1. As3Ga6P2Sb [Pmm2], V_P (q = 0) defect, 24-atom supercell: mTASK computed gap between filled and empty levels 0.000 eV
2. AuBi (110) [Fm-3m], film thickness 10.3 Å: DFT-HSE06 density of states within about 0.2 eV of the Fermi level 0.523 states/eV per atom
3. N5Nb2Zr3 [C2/m]: PET-OMat-S (machine-learned potential) shear modulus (Hill average) 105.4 GPa, Young's modulus (Hill average) 277.7 GPa, Poisson's ratio (Hill average) 0.318, longitudinal speed of sound in a polycrystal 7.241 km/s, transverse speed of sound in a polycrystal 3.743 km/s, elastic Debye temperature 549.6 K
4. B2CaPdPt6Sr2 [C2/m], Al_Pt defect, substitution level 1/18: r2SCAN+D3(BJ)-ATM (remark: doubtful: it includes the strain energy of another functional's geometry) substitution energy 0.79 eV
5. InSSc2 [R-3m]: DFT-PBEsol lowest optical phonon at the zone centre (negative if imaginary) 102.7 cm⁻¹
6. PtAu [P4/nmm], neutral Pt-on-Au antisite, 36-atom cell: DFT-PBEsol density of states within about 0.4 eV of the Fermi level 0.916 states/eV per atom
7. Sr4TaNb3O14 [Amm2]: DFT-r2SCAN volume 14.0 Å³/atom
8. CoPd6Zn [P4/mmm], Co_Zn (q = 0) defect, 32-atom supercell: DFT-r2SCAN (remark: doubtful: the run may have ended in a false, metastable or unconverged electronic or spin state) density of states within about 0.4 eV of the Fermi level 0.903 states/eV per atom, spin polarisation near the Fermi level -33.89 %
9. ordered Ba0.5Sr0.5Al2O4 [P1]: DFT-r2SCAN (remark: doubtful: the cell and its end members may not have kept one structure) energy of mixing from SrAl2O4 and BaAl2O4 in the C2 structure 6.032 meV/atom
10. SiSn3Zr5 [P63/mcm], Si_Sn (q = 0) defect, 36-atom supercell: DFT-PBEsol density of states within about 0.4 eV of the Fermi level 0.585 states/eV per atom
11. As2Mg2Sr (11-20) [P-3m1], film thickness 17.6 Å: DFT-PBEsol ionization energy 4.26 eV
12. Ni3Sb2As2 [P21/c]: DFT-PBEsol lowest optical phonon at the zone centre (negative if imaginary) 64.00 cm⁻¹
13. rock-salt CHf, Cd_Hf defect, substitution level 1/16: DFT-HSE06 density of states within about 0.4 eV of the Fermi level 0.166 states/eV per atom
14. CaO6PdSe [P312]: HISS volume 11.8 Å³/atom
15. I3Y2 [C2/m], V_Y (q = 0) defect (9-fold site), 30-atom supercell: MS0 net spin moment of the cell 3 μB, largest spin moment on one atom 0.558 μB
16. AsHfMo (10-10) [P-62m], film thickness 12.2 Å: WC computed band gap 0.00 eV
17. Ta8Pt [Fmmm], W substituting for Ta (next to 8 Ta), 1 in 32: r2SCAN+D3(BJ) density of states within about 0.4 eV of the Fermi level 0.818 states/eV per atom
18. Al6CoCu2Rh [P3m1], Co_Al (q = 0) defect (next to 6 Al, 4 Cu and 1 Rh), 30-site supercell, all Δμ = 0 relative to the elemental phases: DFT-r2SCAN formation energy 1.46 eV
19. Fe4Ir (110) [I4/m], film thickness 4.6 Å: DFT-HSE06 net magnetic moment 2.83 μB/atom
20. Ir3Co4 [I4/mmm]: DFT-r2SCAN density of states within about 0.2 eV of the Fermi level 1.083 states/eV per atom, spin polarisation near the Fermi level -48.06 %, largest spin moment on one atom 2.101 μB
21. BeSeTe3Zn3 (010) [Cm], film thickness 4.1 Å: vdW-DF3-opt1 electron affinity 3.10 eV
22. CsI2Br [Pnma], (010) surface, 13.1 Å film: HISS+SOC computed smallest direct gap 3.110 eV
23. AsHgSbSr2 (100) [Cmc21], film thickness 9.2 Å: sX-LDA ionization energy 4.61 eV
24. Cu2Se4Si (101) [I-42m], film thickness 9.5 Å: vdW-DF3-opt1 work function 5.64 eV
25. CaMgNi2In4 [Amm2], (010) surface, 6.3 Å film: DFT-HSE06 (remark: doubtful: it includes the strain energy of another functional's geometry) surface energy 1.01 J/m2
26. CuSbSnS4 [Imma], Pb substituting for Sn, 1 in 4: DFT (LDA) density of states within about 0.4 eV of the Fermi level 0.316 states/eV per atom
27. ordered Bi2S0.5TeSe1.5 [Cm]: r2SCAN+D3(BJ) hole mass (harmonic mean over directions) 0.255 m_e, energy of mixing from Bi4STe5 and Bi4SSe5 in the Cm structure 11.65 meV/atom
28. C3Sc4 [I-43d], W_Sc defect, substitution level 1/16: DFT-r2SCAN (remark: doubtful) refractive index at 589 nm 4.065
29. CaScSe2 [P4/nmm], Sc_Se (q = 0) defect (next to 1 Ca and 5 Sc), 32-atom supercell: DFT-PBEsol density of states within about 0.4 eV of the Fermi level 0.505 states/eV per atom
30. ordered InGaS2.5Se0.5 [C2]: DFT-HSE06 volume 20.7 Å³/atom
31. Be2Re [P63/mmc]: DFT-HSE06 (remark: doubtful: it includes the strain energy of another functional's geometry) formation energy -0.42 eV/atom
32. 4Hc-Se2Ta, I_Se defect (site 2 of 4), substitution level 1/24: DFT (LDA) (remark: doubtful: it includes the strain energy of another functional's geometry) substitution energy -0.20 eV